Computed values

| Formula | Case | Theory | Remark | d_min(H_molecule–Al_surface) [Å] | Height of the precursor's Mo relative to the undisturbed layer's topmost non-H atom [Å] | net charge of the adsorbed molecule by Bader charge analysis [e] |
|---|---|---|---|---|---|---|
| amorphous Al2O3 surface bearing 7.2 OH groups per nm² | bis(tert-butylimido)bis(dimethylamido)molybdenum adsorbed on a full inhibitor layer of acetic acid (bound by AcOH + OH* → C2H3O2* + H2O; 5.4 per nm²), less one molecule per cell,, supercell area of 1.11 nm² | r2SCAN+rVV10 | crowded by its periodic images; one patch of a glass that a learned potential made; the reference layer relaxed to a lower form; the slab has a lower form | 2.94 | 1.0 | 0.02 |